Calculated properties

When trigonal Co-Cu-Al compound CoCu5Al4 (P3m1, #156) is calculated with r2SCAN meta-GGA, the total magnetic moment per atom is 0.19 μB per atom. When rhombohedral MgAlInSiO6 (R3, #146) is calculated with DFT (PBEsol), the volume is 9.7 Å3/atom. When CaNiO2 (P4/mmm) (at 4 GPa) is calculated with r2SCAN meta-GGA (remark: doubtful), the total magnetic moment per atom is 0.11 μB per atom. We ran HSE06+D3 on monoclinic Te2O2SeS (Pm, #6) and found that its volume is 20.4 Å3/atom. When cubic columbium (Im-3m, #229) (-0.8% biaxial strain in the (110) plane) is calculated with rev-vdW-DF2, the reflectance R at λ = 589 nm is 56.58 %, the RI at 589 nm is 3.258, the extinction coefficient k at 589 nm is 3.447, the RI at 193 nm is 0.705 and the extinction coefficient k at 193 nm is 2.770. In experiments on unstrained Nb (Im-3m), the refractive index is 2.83 (at 632.8 nm). When hexagonal-diamond Ge (P63/mmc) is calculated with r²SCANh, the computed lowest direct bandgap is 0.524 eV. We ran PET-OMAD-S (machine-learned potential) on rhombohedral ordered Zn0.25Hg0.75S (R3m, #160) and found that its bulk modulus B0 is 61 GPa. We ran DFT (PBEsol) on Ga5Al2As3Sb4 (R3m) and found that its volume is 26.2 Å3/atom. We ran evGW0@r²SCAN on cubic molybdenum(VI) fluoride (Im-3m, #229) (at 6 GPa) and found that its computed bandgap energy is 8.75 eV. We ran MACE-MPA-0 (machine-learned potential) on monoclinic lithium cobalt tin sulfide Li4CoSn2S7 (C2, #5) and found that its volume is 21.8 Å3/atom. We ran AM05 on tetragonal Li2MnSiSe4 (I-42m, #121) and found that its maximum spin magnetic moment on a single atom is 4.218 μB. When cubic rubidium iron chloride RbFeCl3 (Pm-3m, #221) (-0.75% uniaxial strain along [001]) is calculated with SCAN+rVV10, the total magnetic moment per atom is 0.00 μB per atom.